DFT results

Task: estimate the HSE06 hybrid DFT result for tetragonal MgMo₂Pt₃ (P4/mmm) (remark: doubtful: the average over energy may be far from the value at the Fermi level itself, and can even change the other way).
Answer: mean density of states in a window of roughly ±0.2 eV centred on E_F 0.498 states/eV per atom

Q: What does r²SCAN+SOC give for tetragonal ordered Hf₀.₅Zr₁.₅Pd (P4mm)?
A: The average volume per atom is 19.8 Å³ per atom.

Q: What does GW (G0W0@r²SCAN) give for vacancy-ordered double perovskite caesium hexachlorogermanate (Fm3̄m)?
A: The theoretical direct gap E_g,dir is 5.498 eV.

Task: estimate the DFT (PBEsol) result for InAl3AsSb3 (R3m).
Answer: average volume per atom 28.8 Å³ per atom